Simulation summary

Compound; Space group; Theory; Result
monoclinic LaMoN₃; No. 6; r²SCAN; "N 2p PDOS per atom integrated over occupied states 3.9; mean energy of the filled nitrogen 2p states measured from the valence band edge -2.92 eV"
monoclinic Cl₆LiTl₂U; No. 14; r²SCAN+U; "Tl 6s PDOS per atom integrated over occupied states 2.0; mean energy of the filled thallium 6s states measured from the valence band edge -5.29 eV; Tl 6p PDOS per atom integrated over occupied states 0.6; U 6d PDOS per atom integrated over occupied states 1.7; U 5f PDOS per atom integrated over occupied states 3.2; mean energy of the filled uranium 5f states measured from the valence band edge -0.09 eV"
triclinic C₅H₇N₅O₆; No. 2; r²SCAN+rVV10; "C 2p PDOS per atom integrated over occupied states 2.1; mean energy of the filled carbon 2p states measured from the valence band edge -6.15 eV; H 1s PDOS per atom integrated over occupied states 0.5; mean energy of the filled hydrogen 1s states measured from the valence band edge -7.84 eV; O 2p PDOS per atom integrated over occupied states 4.6; mean energy of the filled oxygen 2p states measured from the valence band edge -3.26 eV"
trigonal Pd₂Rh₂Sb₄Sr₃; No. 164; r²SCAN+rVV10; "Sb 5p PDOS per atom integrated over occupied states 3.9; occupied Sb 5p band center relative to the Fermi level -2.73 eV"
orthorhombic MgP₂Pd₄; No. 65; r²SCAN; "Pd 4d PDOS per atom integrated over occupied states 9.3; occupied Pd 4d band center relative to the Fermi level -3.50 eV; P 3p PDOS per atom integrated over occupied states 3.6; occupied P 3p band center relative to the Fermi level -5.36 eV"
orthorhombic LaNi₃Y; No. 63; r²SCAN; "Ni 3d PDOS per atom integrated over occupied states 8.9; occupied Ni 3d band center relative to the Fermi level -1.98 eV"
monoclinic As₂O₇RbSc; No. 14; r²SCAN; "As 4p PDOS per atom integrated over occupied states 1.2; mean energy of the filled arsenic 4p states measured from the valence band edge -4.44 eV; O 2p PDOS per atom integrated over occupied states 5.0; mean energy of the filled oxygen 2p states measured from the valence band edge -2.05 eV"
monoclinic GaNi₆Y₂; No. 12; r²SCAN; "Ga 4p PDOS per atom integrated over occupied states 2.5; occupied Ga 4p band center relative to the Fermi level -3.28 eV"